rock-salt PbSe in Fm-3m
functional: PBE
direction-averaged hole mass m_h (harmonic mean): 0.131 m_0
experiment: hole mass = 0.34 m_e (300 K)

cubic In2LuTm in Fm-3m
functional: PBE
lattice parameter a: 7.496 Å
calculated density: 9.044 g/cm³
mean nearest-neighbor separation: 3.246 Å

rhombohedral Co3CuNi in R3m
functional: PBEsol
V/N: 10.6 A^3/atom

tetragonal AgCoEu2 in P4/mmm
functional: PET-OMat-S (machine-learned potential)
lowest q = 0 optical phonon frequency ν_opt (minus sign if imaginary): 55.09 cm-1

triclinic Se5Te in P1, under uniaxial strain of -3% in the [001] direction, other dimensions fixed
functional: PBEsol
lowest q = 0 optical phonon frequency ν_opt (minus sign if imaginary): 58.75 cm-1

hexagonal AuSn3Zr5 in P63/mcm
functional: rev-vdW-DF2
calculated band gap E_g: 0.00 eV

tetragonal ordered ZnS0.5Se0.5 in P-4m2
functional: GW (G0W0 from PBE)
calculated lowest direct bandgap: 2.531 eV

Ga2AlB2N5 in Imm2, -1.2% biaxial strain in the (001) plane
functional: rVV10
remark: without LO-TO splitting
ω_max(Γ): 983 cm-1